First-principles data

PtMg₂SrGe (space group I4mm), neutral native platinum interstitial (Ptᵢ), 25-site supercell, all Δμ = 0 relative to the elemental phases by LAK (remark: doubtful: it includes the strain energy of another functional's geometry) -> defect formation enthalpy ΔH_f 0.32 eV
In₃BiS₆ (space group P2₁/m), (010) facet, 7.7 Å thick film by HSE06 -> calculated band gap 2.18 eV
ZnBa₂NAs (space group P2₁/m), (010) facet, 4.1 Å thick film by PBEsol -> conduction band minimum below the vacuum level 1.48 eV
Zn₄AgCa (space group F4̄3m), neutral vacant zinc site (Va_Zn), cell size N_atoms = 24 by LDA+SOC (remark: doubtful) -> DOS within ~0.4 eV of E_F 0.348 states/eV per atom
TiVInC (space group P-3m1), Sn substituting for In, 1 in 8 by r2SCAN -> DOS within ~0.4 eV of E_F 0.527 states/eV per atom
Pb₃SnZn₂Rh₈Fe₂ (space group I4/mmm) by r2SCAN -> net magnetization 0.52 μB/atom
Al₃GaIn₂As₆ (space group P31m), neutral aluminum-on-arsenic antisite defect (Al_As) (next to 1 Al, 1 Ga and 2 In), cell size N_atoms = 36 by r2SCAN -> mean radial shift ⟨Δr⟩ of the defect's first neighbours (negative if inward) 0.034 angstrom, maximum host-atom displacement 0.173 angstrom
alpha-Ga₂O₃, (0001) facet, 4.5 Å thick film by MACE-MPA-0 (machine-learned potential) -> surface energy per unit area 1.11 J m⁻²